Compound  Space group  Case  Theory  Result
Cs6AlSb3  P21/m  (010) surface, 9.7 Å film  DFT (PBEsol)  ionisation energy 2.27 eV
magnesium tin antimonide (MgSn2Sb2)  Cmc21, no. 36  (100)-oriented surface, 4.7-Å-thick slab  DFT (PBEsol)  surface energy σ 0.40 J m⁻²
Cl2H4MnS2  C2/m, no. 12  -  r²SCAN+D3(BJ)  highest spin moment of any atom 4.511 Bohr magnetons
Al2In4N4SbP  Cm  -  BEEF-vdW  V/N 18.4 Å³/atom